monoclinic ordered ZnIn0.5AlGa0.5O4 [Cm]; r2SCAN meta-GGA (remark: doubtful: it includes the strain energy of another functional's geometry); energy of formation -2.26 eV per atom
hessite (silver(I) telluride), (010)-oriented surface, film 9.1 angstroms in thickness; r2SCAN+D4; theoretical band gap 0.85 eV [experimental value: bulk Ag2Te (α, monoclinic, P21/c): band gap = 0.1 eV]
cubic ordered Zn0.75Cd0.25O [P-43m]; WC; hole mass (harmonic mean over directions) 0.252 m_e; shear modulus (Hill average) 38.98 GPa; Young's modulus (Hill average) 108.0 GPa; highest zone-centre vibration of the computed cell 532.0 cm⁻¹; energy of mixing from CdO and ZnO in the F-43m structure 23.97 meV/atom; Poisson's ratio (Hill average) 0.386
PtTe2, In substituting for Pt in a sheet, 14.3% In; DFT (PBE) (remark: doubtful); net spin moment of the cell 0.228 μB; largest spin moment on one atom 0.008 μB
Heusler TiFe2Sn(110), film 4.2 angstroms in thickness; DFT (PBEsol) (remark: doubtful); work function 4.23 eV
orthorhombic ordered Si1.5Sn0.5C [Cmc21]; DFT-LDA; density of states within about 0.4 eV of the Fermi level 0.221 states/eV per atom
marcasite-type FeP2 [Pnnm], neutral P vacancy, 24-atom cell, P-rich; DFT (PBE); defect formation energy 3.26 eV
MoSeTe [P63mc], sheet, 2 layers; LDA+SOC (remark: doubtful); ionization potential 4.40 eV
TiWTaC3 [I4mm], Nb substituting for Ta, 1 in 5; PET-OMAD-S (machine-learned potential); substitution energy 0.18 eV
rhombohedral ordered Cd0.75Hg0.25S0.25Se0.75 [R3m]; PET-OMat-S+D3(BJ) (machine-learned potential); shear modulus (Hill average) 13.81 GPa; Young's modulus (Hill average) 38.01 GPa; elastic constant C11 75.33 GPa; elastic constant C12 42.20 GPa; elastic constant C13 37.45 GPa; elastic constant C33 76.78 GPa
L12 PtNi3(111) [Pm-3m], film 8.3 angstroms in thickness; DFT (PBE); density of states within about 0.2 eV of the Fermi level 1.592 states/eV per atom; spin polarisation near the Fermi level -70.14 %; largest spin moment on one atom 0.776 μB
Si [Cmcm]; DFT (PBE); highest zone-centre vibration of the computed cell 499.0 cm⁻¹
monoclinic AgCu2Al3 [P2/m]; r2SCAN meta-GGA; shortest distance between two atoms 2.588 Å
α-yttrium trialuminide, neutral V_{Al} center, Y-rich limit, 24-atom supercell; DFT (PBEsol); defect formation energy 1.10 eV
CoCu [P-6m2]; DFT (PBE); density of states within about 0.2 eV of the Fermi level 0.977 states/eV per atom; mean Fermi velocity 3.202 10⁵ m/s; spin polarisation near the Fermi level -64.68 %; largest spin moment on one atom 1.596 μB
TiSn3S7Se, neutral Se_{S} center (site 3 of 5) in a sheet, supercell of 36 atoms; r2SCAN meta-GGA; electron affinity 5.95 eV
zinc-blende Si0.5Ge0.5, In_{Si} center, substituted fraction x = 1/27; DFT (PBE); lattice constant a 5.631 Å; mean distance from the doped site to its 4 nearest neighbours 2.573 Å; change in volume per atom 1.077 %
tetragonal rutile vanadium(IV) oxide, W_{V} center, doped with 25% tungsten; DFT-LDA; density of states within about 0.4 eV of the Fermi level 0.666 states/eV per atom
monoclinic GaAl2N3 [Cm]; DFT (PBE); mean electronic relative permittivity 4.966
rhombohedral Sn4C3Ge(11-20) [R3m], film 7.5 angstroms in thickness; PBE+D3(BJ); ionization potential 4.66 eV
TiGaSb [Fdd2], (100) surface, 5.3 Å film; rev-vdW-DF2; work function 4.50 eV
Cd3ZnSe4 [Pmm2]; Stillinger-Weber (force field); bulk modulus 57 GPa
rutile GeO2 [P42/mnm], (001) surface, 7.2 Å film; DFT (PBEsol) (remark: doubtful); shortest distance between two atoms 1.791 Å
NbW2 [I4/mmm], neutral W-on-Nb antisite, 27-atom cell; DFT (PBE); mean outward shift of the defect site's first shell of neighbours -0.017 Å; largest shift of a host atom 0.018 Å